DFT results

## gaseous GaMe2(OMe), name: methoxodimethylgallium
binary-encounter-Bethe (BEB) theory on Hartree-Fock orbitals with an ωB97M-V threshold results
remark: not checked against measurements
total ionization cross section at an incident electron energy of 10 eV: 0.0361 Å²
total ionization cross section at an incident electron energy of 12 eV: 0.381 Å²
total ionization cross section at an incident electron energy of 15 eV: 1.32 Å²
total ionization cross section at an incident electron energy of 20 eV: 4.19 Å²
total ionization cross section at an incident electron energy of 30 eV: 8.38 Å²
total ionization cross section at an incident electron energy of 50 eV: 12.1 Å²

## gaseous ZnEtBr, name: bromo(ethyl)zinc
binary-encounter-Bethe (BEB) theory on Hartree-Fock orbitals with an ωB97M-V threshold results
remark: not checked against measurements
total ionization cross section at an incident electron energy of 10 eV: 0.00145 Å²
total ionization cross section at an incident electron energy of 12 eV: 0.581 Å²
total ionization cross section at an incident electron energy of 15 eV: 2.16 Å²
total ionization cross section at an incident electron energy of 20 eV: 5.01 Å²
total ionization cross section at an incident electron energy of 30 eV: 8.74 Å²
total ionization cross section at an incident electron energy of 50 eV: 11.7 Å²

## gaseous ZnI2, name: zinc diiodide
binary-encounter-Bethe (BEB) theory on Hartree-Fock orbitals with an ωB97M-V threshold results
remark: not checked against measurements
total ionization cross section at an incident electron energy of 10 eV: 0.0989 Å²
total ionization cross section at an incident electron energy of 12 eV: 1.47 Å²
total ionization cross section at an incident electron energy of 15 eV: 4.15 Å²
total ionization cross section at an incident electron energy of 20 eV: 7.50 Å²
total ionization cross section at an incident electron energy of 30 eV: 11.0 Å²
total ionization cross section at an incident electron energy of 50 eV: 12.9 Å²

## gaseous TaCl4(SMe), name: tetrachloro(methanethiolato)tantalum
binary-encounter-Bethe (BEB) theory on Hartree-Fock orbitals with an ωB97M-V threshold results
remark: not checked against measurements; Hartree-Fock's electronic state may differ from DFT's
total ionization cross section at an incident electron energy of 10 eV: 0.0409 Å²
total ionization cross section at an incident electron energy of 12 eV: 0.439 Å²
total ionization cross section at an incident electron energy of 15 eV: 2.40 Å²
total ionization cross section at an incident electron energy of 20 eV: 7.74 Å²
total ionization cross section at an incident electron energy of 30 eV: 14.9 Å²
total ionization cross section at an incident electron energy of 50 eV: 20.6 Å²

## gaseous TeHEt, name: ethylhydridotellurium
binary-encounter-Bethe (BEB) theory on Hartree-Fock orbitals with an ωB97M-V threshold results
remark: not checked against measurements
total ionization cross section at an incident electron energy of 10 eV: 0.623 Å²
total ionization cross section at an incident electron energy of 12 eV: 1.46 Å²
total ionization cross section at an incident electron energy of 15 eV: 2.95 Å²
total ionization cross section at an incident electron energy of 20 eV: 5.54 Å²
total ionization cross section at an incident electron energy of 30 eV: 8.88 Å²
total ionization cross section at an incident electron energy of 50 eV: 11.1 Å²

## gaseous InMe2(vinyl), name: dimethyl(vinyl)indium
binary-encounter-Bethe (BEB) theory on Hartree-Fock orbitals with an ωB97M-V threshold results
remark: not checked against measurements
total ionization cross section at an incident electron energy of 10 eV: 0.155 Å²
total ionization cross section at an incident electron energy of 12 eV: 1.07 Å²
total ionization cross section at an incident electron energy of 15 eV: 2.56 Å²
total ionization cross section at an incident electron energy of 20 eV: 5.94 Å²
total ionization cross section at an incident electron energy of 30 eV: 10.5 Å²
total ionization cross section at an incident electron energy of 50 eV: 14.4 Å²

## gaseous Ta(NtBu)Br3, name: tribromo(tert-butylimido)tantalum
binary-encounter-Bethe (BEB) theory on Hartree-Fock orbitals with an ωB97M-V threshold results
remark: not checked against measurements; Hartree-Fock's electronic state may differ from DFT's
total ionization cross section at an incident electron energy of 10 eV: 0.155 Å²
total ionization cross section at an incident electron energy of 12 eV: 0.837 Å²
total ionization cross section at an incident electron energy of 15 eV: 3.92 Å²
total ionization cross section at an incident electron energy of 20 eV: 10.6 Å²
total ionization cross section at an incident electron energy of 30 eV: 19.3 Å²
total ionization cross section at an incident electron energy of 50 eV: 26.1 Å²

## gaseous InClI2, name: chlorodiiodoindium
binary-encounter-Bethe (BEB) theory on Hartree-Fock orbitals with an ωB97M-V threshold results
remark: not checked against measurements
total ionization cross section at an incident electron energy of 10 eV: 0.0286 Å²
total ionization cross section at an incident electron energy of 12 eV: 1.08 Å²
total ionization cross section at an incident electron energy of 15 eV: 3.98 Å²
total ionization cross section at an incident electron energy of 20 eV: 8.27 Å²
total ionization cross section at an incident electron energy of 30 eV: 13.0 Å²
total ionization cross section at an incident electron energy of 50 eV: 16.1 Å²

## gaseous SeBr3, name: selenium tribromide
binary-encounter-Bethe (BEB) theory on Hartree-Fock orbitals with an ωB97M-V threshold results
remark: not checked against measurements
total ionization cross section at an incident electron energy of 10 eV: 0.110 Å²
total ionization cross section at an incident electron energy of 12 eV: 0.696 Å²
total ionization cross section at an incident electron energy of 15 eV: 3.09 Å²
total ionization cross section at an incident electron energy of 20 eV: 7.20 Å²
total ionization cross section at an incident electron energy of 30 eV: 11.9 Å²
total ionization cross section at an incident electron energy of 50 eV: 15.2 Å²

## gaseous PH2(OSiMe3), name: (trimethylsiloxy)phosphine
binary-encounter-Bethe (BEB) theory on Hartree-Fock orbitals with an ωB97M-V threshold results
remark: not checked against measurements
total ionization cross section at an incident electron energy of 10 eV: 0.105 Å²
total ionization cross section at an incident electron energy of 12 eV: 0.544 Å²
total ionization cross section at an incident electron energy of 15 eV: 1.83 Å²
total ionization cross section at an incident electron energy of 20 eV: 5.62 Å²
total ionization cross section at an incident electron energy of 30 eV: 11.2 Å²
total ionization cross section at an incident electron energy of 50 eV: 15.7 Å²

## gaseous MoCl3Br2, name: dibromotrichloromolybdenum
binary-encounter-Bethe (BEB) theory on Hartree-Fock orbitals with an ωB97M-V threshold results
remark: not checked against measurements; its ionization threshold is unsure; Hartree-Fock's electronic state may differ from DFT's
total ionization cross section at an incident electron energy of 10 eV: 0.0571 Å²
total ionization cross section at an incident electron energy of 12 eV: 0.348 Å²
total ionization cross section at an incident electron energy of 15 eV: 2.54 Å²
total ionization cross section at an incident electron energy of 20 eV: 7.63 Å²
total ionization cross section at an incident electron energy of 30 eV: 14.1 Å²
total ionization cross section at an incident electron energy of 50 eV: 19.2 Å²

## gaseous WOCl3, name: trichlorooxotungsten
binary-encounter-Bethe (BEB) theory on Hartree-Fock orbitals with an ωB97M-V threshold results
remark: not checked against measurements; Hartree-Fock's electronic state may differ from DFT's
total ionization cross section at an incident electron energy of 10 eV: 0.107 Å²
total ionization cross section at an incident electron energy of 12 eV: 0.262 Å²
total ionization cross section at an incident electron energy of 15 eV: 1.04 Å²
total ionization cross section at an incident electron energy of 20 eV: 4.17 Å²
total ionization cross section at an incident electron energy of 30 eV: 8.68 Å²
total ionization cross section at an incident electron energy of 50 eV: 12.6 Å²

## gaseous InMe3(SMe2), name: (dimethyl sulfide)trimethylindium
binary-encounter-Bethe (BEB) theory on Hartree-Fock orbitals with an ωB97M-V threshold results
remark: not checked against measurements
total ionization cross section at an incident electron energy of 10 eV: 0.604 Å²
total ionization cross section at an incident electron energy of 12 eV: 1.66 Å²
total ionization cross section at an incident electron energy of 15 eV: 3.80 Å²
total ionization cross section at an incident electron energy of 20 eV: 8.86 Å²
total ionization cross section at an incident electron energy of 30 eV: 16.0 Å²
total ionization cross section at an incident electron energy of 50 eV: 21.8 Å²

## gaseous SiH2F(NsBu2), name: (di-sec-butylamino)fluorosilane
binary-encounter-Bethe (BEB) theory on Hartree-Fock orbitals with an ωB97M-V threshold results
remark: not checked against measurements
total ionization cross section at an incident electron energy of 10 eV: 0.241 Å²
total ionization cross section at an incident electron energy of 12 eV: 0.553 Å²
total ionization cross section at an incident electron energy of 15 eV: 2.25 Å²
total ionization cross section at an incident electron energy of 20 eV: 7.72 Å²
total ionization cross section at an incident electron energy of 30 eV: 16.6 Å²
total ionization cross section at an incident electron energy of 50 eV: 24.5 Å²

## gaseous Mo(CO)5(PF3), name: pentacarbonyl(trifluorophosphine)molybdenum
binary-encounter-Bethe (BEB) theory on Hartree-Fock orbitals with an ωB97M-V threshold results
remark: not checked against measurements; its ionization threshold is unsure; Hartree-Fock's electronic state may differ from DFT's
total ionization cross section at an incident electron energy of 10 eV: 0.434 Å²
total ionization cross section at an incident electron energy of 12 eV: 1.29 Å²
total ionization cross section at an incident electron energy of 15 eV: 2.45 Å²
total ionization cross section at an incident electron energy of 20 eV: 4.96 Å²
total ionization cross section at an incident electron energy of 30 eV: 11.6 Å²
total ionization cross section at an incident electron energy of 50 eV: 18.5 Å²

## gaseous SnMe3(SMe), name: (methanethiolato)trimethyltin
binary-encounter-Bethe (BEB) theory on Hartree-Fock orbitals with an ωB97M-V threshold results
remark: not checked against measurements
total ionization cross section at an incident electron energy of 10 eV: 0.422 Å²
total ionization cross section at an incident electron energy of 12 eV: 1.44 Å²
total ionization cross section at an incident electron energy of 15 eV: 3.40 Å²
total ionization cross section at an incident electron energy of 20 eV: 8.07 Å²
total ionization cross section at an incident electron energy of 30 eV: 14.3 Å²
total ionization cross section at an incident electron energy of 50 eV: 19.0 Å²

## gaseous AsH2(OtBu), name: (tert-butoxy)arsine
binary-encounter-Bethe (BEB) theory on Hartree-Fock orbitals with an ωB97M-V threshold results
remark: not checked against measurements
total ionization cross section at an incident electron energy of 10 eV: 0.0586 Å²
total ionization cross section at an incident electron energy of 12 eV: 0.478 Å²
total ionization cross section at an incident electron energy of 15 eV: 1.79 Å²
total ionization cross section at an incident electron energy of 20 eV: 5.28 Å²
total ionization cross section at an incident electron energy of 30 eV: 10.6 Å²
total ionization cross section at an incident electron energy of 50 eV: 15.1 Å²

## gaseous WS3, name: tungsten trisulfide
binary-encounter-Bethe (BEB) theory on Hartree-Fock orbitals with an ωB97M-V threshold results
remark: not checked against measurements; Hartree-Fock's electronic state may differ from DFT's
total ionization cross section at an incident electron energy of 10 eV: 0.245 Å²
total ionization cross section at an incident electron energy of 12 eV: 1.27 Å²
total ionization cross section at an incident electron energy of 15 eV: 3.90 Å²
total ionization cross section at an incident electron energy of 20 eV: 7.89 Å²
total ionization cross section at an incident electron energy of 30 eV: 12.4 Å²
total ionization cross section at an incident electron energy of 50 eV: 15.4 Å²

## gaseous iPr-fmd, name: the neutral radical of the N,N'-diisopropylformamidinato ligand
binary-encounter-Bethe (BEB) theory on Hartree-Fock orbitals with an ωB97M-V threshold results
remark: not checked against measurements
total ionization cross section at an incident electron energy of 10 eV: 0.0782 Å²
total ionization cross section at an incident electron energy of 12 eV: 0.310 Å²
total ionization cross section at an incident electron energy of 15 eV: 1.69 Å²
total ionization cross section at an incident electron energy of 20 eV: 6.02 Å²
total ionization cross section at an incident electron energy of 30 eV: 13.0 Å²
total ionization cross section at an incident electron energy of 50 eV: 19.2 Å²

## gaseous SiCl3(NiPr2), name: trichloro(diisopropylamino)silane
binary-encounter-Bethe (BEB) theory on Hartree-Fock orbitals with an ωB97M-V threshold results
remark: not checked against measurements
total ionization cross section at an incident electron energy of 10 eV: 0.191 Å²
total ionization cross section at an incident electron energy of 12 eV: 0.492 Å²
total ionization cross section at an incident electron energy of 15 eV: 2.47 Å²
total ionization cross section at an incident electron energy of 20 eV: 8.85 Å²
total ionization cross section at an incident electron energy of 30 eV: 18.4 Å²
total ionization cross section at an incident electron energy of 50 eV: 26.7 Å²

## gaseous Ir(NH2), name: amidoiridium
binary-encounter-Bethe (BEB) theory on Hartree-Fock orbitals with an ωB97M-V threshold results
remark: not checked against measurements; its ionization threshold is unsure; Hartree-Fock's electronic state may differ from DFT's
total ionization cross section at an incident electron energy of 10 eV: 0.325 Å²
total ionization cross section at an incident electron energy of 12 eV: 1.11 Å²
total ionization cross section at an incident electron energy of 15 eV: 2.45 Å²
total ionization cross section at an incident electron energy of 20 eV: 4.46 Å²
total ionization cross section at an incident electron energy of 30 eV: 7.01 Å²
total ionization cross section at an incident electron energy of 50 eV: 8.89 Å²

## gaseous IrH(CO)2, name: dicarbonylhydridoiridium
binary-encounter-Bethe (BEB) theory on Hartree-Fock orbitals with an ωB97M-V threshold results
remark: not checked against measurements; Hartree-Fock's electronic state may differ from DFT's
total ionization cross section at an incident electron energy of 10 eV: 0.263 Å²
total ionization cross section at an incident electron energy of 12 eV: 0.942 Å²
total ionization cross section at an incident electron energy of 15 eV: 2.17 Å²
total ionization cross section at an incident electron energy of 20 eV: 4.26 Å²
total ionization cross section at an incident electron energy of 30 eV: 7.80 Å²
total ionization cross section at an incident electron energy of 50 eV: 10.8 Å²

## gaseous GaMe2(tBu), name: (tert-butyl)dimethylgallium
binary-encounter-Bethe (BEB) theory on Hartree-Fock orbitals with an ωB97M-V threshold results
remark: not checked against measurements
total ionization cross section at an incident electron energy of 10 eV: 0.284 Å²
total ionization cross section at an incident electron energy of 12 eV: 0.838 Å²
total ionization cross section at an incident electron energy of 15 eV: 2.35 Å²
total ionization cross section at an incident electron energy of 20 eV: 6.86 Å²
total ionization cross section at an incident electron energy of 30 eV: 13.3 Å²
total ionization cross section at an incident electron energy of 50 eV: 18.7 Å²

## gaseous InH2(SMe), name: dihydrido(methanethiolato)indium
binary-encounter-Bethe (BEB) theory on Hartree-Fock orbitals with an ωB97M-V threshold results
remark: not checked against measurements
total ionization cross section at an incident electron energy of 10 eV: 0.239 Å²
total ionization cross section at an incident electron energy of 12 eV: 1.05 Å²
total ionization cross section at an incident electron energy of 15 eV: 2.61 Å²
total ionization cross section at an incident electron energy of 20 eV: 5.30 Å²
total ionization cross section at an incident electron energy of 30 eV: 8.65 Å²
total ionization cross section at an incident electron energy of 50 eV: 11.2 Å²

## gaseous Zr(SiMe3)Cl3, name: trichloro(trimethylsilyl)zirconium
binary-encounter-Bethe (BEB) theory on Hartree-Fock orbitals with an ωB97M-V threshold results
remark: not checked against measurements; Hartree-Fock's electronic state may differ from DFT's
total ionization cross section at an incident electron energy of 10 eV: 0.325 Å²
total ionization cross section at an incident electron energy of 12 eV: 0.772 Å²
total ionization cross section at an incident electron energy of 15 eV: 2.93 Å²
total ionization cross section at an incident electron energy of 20 eV: 9.10 Å²
total ionization cross section at an incident electron energy of 30 eV: 17.2 Å²
total ionization cross section at an incident electron energy of 50 eV: 23.5 Å²

## gaseous SiFBrI, name: bromofluoroiodosilyl radical
binary-encounter-Bethe (BEB) theory on Hartree-Fock orbitals with an ωB97M-V threshold results
remark: not checked against measurements
total ionization cross section at an incident electron energy of 10 eV: 0.162 Å²
total ionization cross section at an incident electron energy of 12 eV: 0.780 Å²
total ionization cross section at an incident electron energy of 15 eV: 2.72 Å²
total ionization cross section at an incident electron energy of 20 eV: 5.67 Å²
total ionization cross section at an incident electron energy of 30 eV: 9.38 Å²
total ionization cross section at an incident electron energy of 50 eV: 11.9 Å²

## gaseous SeI3, name: selenium triiodide
binary-encounter-Bethe (BEB) theory on Hartree-Fock orbitals with an ωB97M-V threshold results
remark: not checked against measurements
total ionization cross section at an incident electron energy of 10 eV: 0.324 Å²
total ionization cross section at an incident electron energy of 12 eV: 2.24 Å²
total ionization cross section at an incident electron energy of 15 eV: 5.92 Å²
total ionization cross section at an incident electron energy of 20 eV: 11.0 Å²
total ionization cross section at an incident electron energy of 30 eV: 16.5 Å²
total ionization cross section at an incident electron energy of 50 eV: 19.4 Å²

## gaseous RhS2, name: rhodium disulfide
binary-encounter-Bethe (BEB) theory on Hartree-Fock orbitals with an ωB97M-V threshold results
remark: not checked against measurements; its ionization threshold is unsure; Hartree-Fock's electronic state may differ from DFT's; a ground state's spin is unsure; a species has a lower, rearranged form
total ionization cross section at an incident electron energy of 10 eV: 0.154 Å²
total ionization cross section at an incident electron energy of 12 eV: 0.954 Å²
total ionization cross section at an incident electron energy of 15 eV: 2.64 Å²
total ionization cross section at an incident electron energy of 20 eV: 5.37 Å²
total ionization cross section at an incident electron energy of 30 eV: 8.79 Å²
total ionization cross section at an incident electron energy of 50 eV: 11.3 Å²

## gaseous MoBr2(CO)4, name: dibromotetracarbonylmolybdenum
binary-encounter-Bethe (BEB) theory on Hartree-Fock orbitals with an ωB97M-V threshold results
remark: not checked against measurements; Hartree-Fock's electronic state may differ from DFT's
total ionization cross section at an incident electron energy of 10 eV: 0.184 Å²
total ionization cross section at an incident electron energy of 12 eV: 1.15 Å²
total ionization cross section at an incident electron energy of 15 eV: 3.70 Å²
total ionization cross section at an incident electron energy of 20 eV: 7.65 Å²
total ionization cross section at an incident electron energy of 30 eV: 14.4 Å²
total ionization cross section at an incident electron energy of 50 eV: 20.1 Å²

## gaseous SiMe2I2, name: diiododimethylsilane
binary-encounter-Bethe (BEB) theory on Hartree-Fock orbitals with an ωB97M-V threshold results
remark: not checked against measurements
total ionization cross section at an incident electron energy of 10 eV: 0.201 Å²
total ionization cross section at an incident electron energy of 12 eV: 1.64 Å²
total ionization cross section at an incident electron energy of 15 eV: 4.56 Å²
total ionization cross section at an incident electron energy of 20 eV: 9.22 Å²
total ionization cross section at an incident electron energy of 30 eV: 14.9 Å²
total ionization cross section at an incident electron energy of 50 eV: 18.7 Å²

## gaseous SnCl2(NHMe2), name: dichloro(dimethylamine)tin
binary-encounter-Bethe (BEB) theory on Hartree-Fock orbitals with an ωB97M-V threshold results
remark: not checked against measurements
total ionization cross section at an incident electron energy of 10 eV: 0.255 Å²
total ionization cross section at an incident electron energy of 12 eV: 0.892 Å²
total ionization cross section at an incident electron energy of 15 eV: 3.12 Å²
total ionization cross section at an incident electron energy of 20 eV: 7.20 Å²
total ionization cross section at an incident electron energy of 30 eV: 12.9 Å²
total ionization cross section at an incident electron energy of 50 eV: 17.2 Å²

## gaseous SiH2(C2H4), name: (ethylene)dihydridosilicon
binary-encounter-Bethe (BEB) theory on Hartree-Fock orbitals with an ωB97M-V threshold results
remark: not checked against measurements
total ionization cross section at an incident electron energy of 10 eV: 0.135 Å²
total ionization cross section at an incident electron energy of 12 eV: 0.587 Å²
total ionization cross section at an incident electron energy of 15 eV: 1.64 Å²
total ionization cross section at an incident electron energy of 20 eV: 3.76 Å²
total ionization cross section at an incident electron energy of 30 eV: 6.83 Å²
total ionization cross section at an incident electron energy of 50 eV: 9.07 Å²